H-LaBO3 (P21/m) / r2SCAN / calculated Eg 4.74 eV